First-principles data

Task: estimate the HSE06 result for the (Sn_Hf + W_Hf) complex in baddeleyite-type HfO2 (charge -1, spin 1/2, about C1 symmetry, nucleus: O with 3 Hf at 2.12 to 2.19 Å and 1 Sn at 2.33 Å, 5.57 Å from the atom with the most spin) (remark: this charge is never the stable one; may be spin-contaminated).
Answer: isotropic part of the ¹⁷O hyperfine tensor 96.7 MHz, ¹⁷O anisotropic HFCC A_aniso (A∥ = A_iso + 2A_aniso) 10.9 MHz, ¹⁷O quadrupole coupling constant -0.75 MHz, asymmetry of the EFG tensor 0.30, net spin within the atom's Voronoi cell -0.087 electrons and atomic s spin population ρ_s (PAW sphere) -0.011 electrons

Q: What does PBEsol on HSE06 geometries give for Hg on Al's site in α-Al2O3 (R-3c) (charge +2, spin 1/2, about C1 symmetry, nucleus: O with 4 Al at 1.86 to 1.98 Å, 2.53 Å from the atom with the most spin)?
A: The isotropic part of the ¹⁷O hyperfine tensor is -5.54 MHz, the ¹⁷O anisotropic HFCC A_aniso (A∥ = A_iso + 2A_aniso) is -9.38 MHz, the ¹⁷O quadrupole coupling constant is 1.63 MHz and the net spin within the atom's Voronoi cell is 0.058 electrons.